Crystal & Case & Functional & Remark & Core-level Si 2p binding-energy shift (relative to the mean line inside the Si without the defect) [eV] \\
\hline
SiO2 on Si(001) (model 2) & Si atom (bonded to 1 O at 1.66 Å and 3 Si at 2.34 to 2.46 Å; 2.9 Å from the defect's centre; 2.0 Å into the Si from the interface) at interstitial H (charge 0; spin moment 1 μB; 0.1 Å into the Si from the interface) in a stack & PBEsol ΔSCF on HSE06 geometries & atoms' shifts narrowly missed their lab check; one small model of the interface; the mean of any spin-split line; the frozen core made Si's shifts 12% too large in test molecules & 1.12 \\